First-principles data

| Formula | Symmetry | Method | Remark | Result |
|---|---|---|---|---|
| EuBi2O4I | P4/mmm | PBE | - | density 8.14 g/cm³; energy above competing phases -45 meV/atom; cohesive energy 4.30 eV/atom |
| trigonal HoCrTeO6 | P-31c | r²SCAN+U | 4f moments left out | largest atomic moment 2.42 μB; magnetisation 0.00 T; lead of parallel spins over the best other order -6 meV per magnetic atom |